Computed values

Within DFT (PBEsol), trigonal RaAs2O6 (P-31m) (+0.8% [1-100] uniaxial strain) is found to have a ΔE vs. the undeformed cell of 0.420 meV/atom and a uniaxial stress (tension positive) of 1.391 GPa.

D022 Pd3In ((001) plane strained biaxially by -1%) was studied in MS-B86bl, where its mean density of states in a window of roughly ±0.2 eV centred on EF equals 0.506 states/eV per atom, its average band velocity magnitude at EF equals 5.344 10⁵ m/s, its ΔE vs. the undeformed cell equals 1.292 meV/atom and its ⟨σ∥⟩ (tension positive) equals -1.197 GPa.

Within DFT (PBEsol), tetragonal TaAg2Al5 (I4/mmm) is found to have an atomic volume of 16 A^3/atom.

Within HSE06+BSE, rhombohedral Li2TaBiO6 (R3) (+3% shear, axes [0001] and [11-20]) is found to have a median energy of optical excitations of 6.101 eV.

hexagonal ScIn3C3 (P6_3/mmc) (lattice parameters set to ScGa3C3 values) was studied in GW (G0W0@HSE06), where its computed smallest direct gap equals 1.494 eV.

Within rSCAN, NbIrSi (Pnma) (remark: doubtful: it includes the strain energy of another functional's geometry) is found to have an E_f of -0.9 eV/atom.

Within PBEsol+SOC, hexagonal TiCoGe (P-62m) (remark: doubtful: the result may owe much to the strain of another method's geometry) is found to have a total magnetic moment per atom of 0.1 μB per atom.

FeCoMn2 (Pmmm) (on the lattice of FeCoPt2) was studied in DFT (PBEsol), where its mean nearest-neighbour distance equals 2.636 angstrom and its ⟨d⟩ from the Mn site to its 12 NNs equals 2.653 angstrom.